First-principles data

When the reaction CoH(PF3)4(g) + 7/6 (CH3)2NNH2(g) → Co(s) + 4 PF3(g) + HCN(g) + 4/3 CH4(g) + 4/3 NH3(g) is calculated with ωB97M(2) with measured sublimation enthalpies (remark: the same calculation in ωB97M-V missed its lab check), the reaction enthalpy at 298 K is 2.81 eV.
We ran ωB97M(2) with measured sublimation enthalpies on the reaction 3 MoO2Br2(g) + 4 N2H4(g) → Mo(s) + 2 MoOBr3(g) + 4 H2(g) + 4 N2(g) + 4 H2O(g) (remark: the same calculation in ωB97M-V missed its lab check) and found that its reaction enthalpy at 298 K is -3.91 eV.
We ran CCSD(T) with measured sublimation enthalpies and rev-vdW-DF2's formation energy of the solid on the net reaction Ti(C$_6$H$_6$)$_2$ (gas) + 9 AlH(CH$_3$)$_2$ (gas) ⟶ Al$_3$Ti (solid) + 6 Al(CH$_3$)$_3$ (gas) + 2 C$_6$H$_6$ (gas) + 9/2 H$_2$ (gas) and found that its reaction enthalpy at 298 K is -5.33 eV.
When the reaction RhCl(CO)2(g) + 2 Al(CH3)3(g) → RhAl(s) + Al(CH3)2Cl(g) + 2 CO(g) + 4 CH3(g) is calculated with CCSD(T) with measured sublimation enthalpies and rev-vdW-DF2's formation energy of the solid, the reaction enthalpy at 298 K is 2.97 eV.
When the reaction Pt(CH3)2(CO)2(g) + 3 O3(g) → Pt(s) + 5/2 CO2(g) + 3 O2(g) + 3/2 CH4(g) is calculated with ωB97M(2) with measured sublimation enthalpies (remark: the same calculation in ωB97M-V missed its lab check), the reaction enthalpy at 298 K is -14.29 eV.
We ran ωB97M(2) with measured sublimation enthalpies and rev-vdW-DF2's formation energy of the solid on the reaction 2 Ni(iPr-amd)2(g) + 7 Al(CH3)3(g) → Ni2Al3(s) + 4 Al(iPr-amd)(CH3)2(g) + 13 CH3(g) (iPr-amd: N,N'-diisopropylacetamidinate) (remark: the same calculation in ωB97M-V missed its lab check) and found that its reaction enthalpy at 298 K is 11.33 eV.
When the reaction Rh(hfac)(CO)2(g) + 1/4 CH3OH(g) → Rh(s) + Hhfac(g) + 9/4 CO(g) (Hhfac: hexafluoroacetylacetone (enol), hfac: hexafluoroacetylacetonate) is calculated with CCSD(T) with measured sublimation enthalpies, the reaction enthalpy at 298 K is 0.75 eV.
When the reaction Ir(hfac)(CO)2(g) + 15/2 H2O2(g) → Ir(s) + 7 CO2(g) + 5 H2O(g) + 6 HF(g) (hfac: hexafluoroacetylacetonate) is calculated with ωB97M-V with measured sublimation enthalpies (remark: this method missed its lab check), the reaction enthalpy at 298 K is -27.32 eV.